First-principles data

Task: estimate the r²SCAN result for the cadmium indium gallium sulfide CdInGaS<sub>4</sub> (space group Ama2).
Answer: harmonic average of the effective mass of holes over crystal directions 0.694 mₑ and energy relative to the composition-weighted average of CdIn<sub>2</sub>S<sub>4</sub> and CdGa<sub>2</sub>S<sub>4</sub> in their Ama2 forms -22.58 meV atom⁻¹

Task: estimate the r²SCAN+D3(BJ) result for Te substituting for I in K3ClI2 (space group P-3m1) (1 in 8).
Answer: substitution energy E<sub>sub</sub> 2.88 eV

Task: estimate the DFT-LDA result for TiCs<sub>2</sub>BrICl<sub>4</sub> (100) (space group I4mm) (slab thickness = 14.8 Å).
Answer: average nearest-neighbour interatomic distance 2.633 Å, distance between the top and bottom atomic planes of the slab 14.24 Å and shortest interatomic distance 2.275 Å

Task: estimate the GGA-PBEsol result for intermetallic PdZnAl<sub>4</sub> (11-20) (space group R-3m) (slab thickness = 6.2 Å).
Answer: DOS within ~0.2 eV of E<sub>F</sub> 0.450 states/eV per atom

Q: What does DFT-LDA give for sodium-site mercury in NaIO<sub>2</sub>F<sub>2</sub> (space group Cmcm) (on 1 of 4 sublattice sites) (remark: doubtful)?
A: The total spin magnetic moment of the cell is 1 μ_B.

Q: What does HSE give for Sn<sub>2</sub>Ge<sub>2</sub>SSe<sub>3</sub> (space group Pm)?
A: The calculated largest gap near E<sub>F</sub> is 1.338 eV and the calculated gap between the highest occupied and lowest unoccupied levels is 1.338 eV.

Task: estimate the r²SCAN result for Br substituting for S in wurtzite ZnS (space group P63mc) (1 in 18).
Answer: calculated largest gap near E<sub>F</sub> 2.639 eV and calculated gap between the highest occupied and lowest unoccupied levels 0.000 eV
Experiment gives undoped ZnS (2H, P63mc) a band gap of 3.91 eV (2 K, gap at Gamma).

Task: estimate the GGA-PBEsol result for scandium-site titanium in NiAs-type ScTe (biaxial ε<sub>∥</sub> = +1% on (0001), doping level 1/18).
Answer: a 4.083 Å, lattice parameter c 6.835 Å, doped-site bond distance d<sub>avg</sub>, averaged over the 6 nearest neighbours 2.860 Å and lattice volume change on a per-atom basis -0.424 %

Task: estimate the GGA-PBEsol result for Al substituting for B in a sheet of BAs (1 in 16).
Answer: EA 4.09 eV

Q: What does GGA-PBE give for ordered Mg<sub>0.5</sub>Zn<sub>0.5</sub>O (space group C2/m)?
A: The V/N is 9.9 Å^3/atom.

Task: estimate the HSE result for Ge (001) (space group P4<sub>3</sub>2<sub>1</sub>2) (d<sub>slab</sub> = 7.2 Å, hydrogen termination).
Answer: calculated E<sub>gap</sub> 2.04 eV

Q: What does r²SCAN give for Co2CeSi2(100) (space group I4/mmm) (5.8-Å-thick slab)?
A: The calculated E<sub>gap</sub> is 0.00 eV.
Experiment gives bulk Co2CeSi2 (I4/mmm) a band gap of 0 eV (a metal, no gap).